{"formula": "(001)-oriented monoclinic HfO2 after surface hydroxylation (7.6 × 10¹⁴ OH/cm² in bridging sites)", "case": "Cl atom (bonded to Mo, and to Hf of the surface; accepting an H bond from O) of intact adsorbed MoO2Cl2, adsorbed at an areal density of 0.95/nm²", "xc": "PBEsol ΔSCF on r2SCAN+rVV10 geometries", "remark": "its lab check passed, but had no case like this", "binding energy E_b of the chlorine 2p3/2 level with respect to the vacuum level of the surface without adsorbates (calibrated to one measured line) [eV]": 203.55}
{"formula": "structurally distorted (100)-oriented cubic TaN with a bare surface", "case": "Cl atom (bonded to Si, and to Ta of the surface; Cl-Si 2.50 Å, Cl-surface Ta 2.52 Å; one of 3 alike) of intact adsorbed Si2Cl6, adsorbed at an areal density of 0.65/nm²", "xc": "RPBE ΔSCF on r2SCAN+rVV10 geometries", "remark": "its lab check passed, but had no case like this; the thin slab distorts; the surface is metastable, as it has a lower form; partly dissociated, with a bond stretched by over 18%; the slab is probably too thin, so it may be 0.4 eV off", "E_B(Cl 2p3/2) (E_F = 0, calibrated to one experimental line) [eV]": 199.05}
{"formula": "Pt(111) (clean surface)", "case": "Cl atom (in BCl2; bonded to B) of the adsorbed product of the step BCl3 → BCl2* + Cl*, adsorbed at an areal density of 0.94/nm²", "xc": "RPBE ΔSCF on r2SCAN+rVV10 geometries", "remark": "its lab check passed, but had no case like this; the program warned about the relaxation's electronic state; the product may have lower forms", "E_B(Cl 2p3/2) (E_F = 0, calibrated to one experimental line) [eV]": 198.42}
{"formula": "bare Ta(110)", "case": "Cl atom (bonded to 3 Ta of the surface) of reacted AlMe2Cl (split into C2H5Al (on Ta), H (on Ta) and Cl (on Ta)), coverage 0.81 per nm²", "xc": "PBEsol ΔSCF on r2SCAN+rVV10 geometries", "remark": "its lab check passed, but had no case like this; other products may be lower", "E_B(Cl 2p3/2) (E_F = 0, calibrated to one experimental line) [eV]": 199.79}